GFN1-xTB (tight binding) gives Sn₃Ge₇Si₂ (Cm) (under biaxial strain of +2% in the (010) plane) a cell volume per atom of 26.2 Å3/atom.